crystal; symmetry; method; remark; result
K2TaSBr5; I4mm; HSE06; -; formation enthalpy -1.45 eV/atom
CrMn2I6; C2/m; vdW-DF; doubtful: the gap is so narrow that the bands may be crossed or inverted; computed E_gap 0.09 eV